With r²SCAN+rVV10, we obtain for AuCoO₂ [R3̄m] a volume of 10.8 Å³/atom.
With PET-MAD-S 1.6 (machine-learned potential), we obtain for Na3Ba2SrAsSb2 [Amm2] a volume of 32.7 Å³/atom.
Calculations on Hf₄AlGaS [P1̄] with DFT (r2SCAN) yield a volume of 18.8 Å³/atom.
Calculations on ScZr₂Zn₃ [P4/mmm] with DFT (r2SCAN) yield a volume of 18.4 Å³/atom.
Calculations on Mn₂Ga₂Si [P3̄m1] with DFT-PBEsol yield a volume of 13.8 Å³/atom.
Calculations on Mg₂PtSn [P4/mmm] with MACE-MPA-0 (machine-learned potential) yield a volume of 19.6 Å³/atom.
With r²SCAN+rVV10, we obtain for CuSnSb [P3m1] a volume of 22.7 Å³/atom.
With DFT (r2SCAN), we obtain for ordered Al₀.₂₅Ga₀.₇₅P₀.₂₅As₀.₅Sb₀.₂₅ [P1] a volume of 23.6 Å³/atom.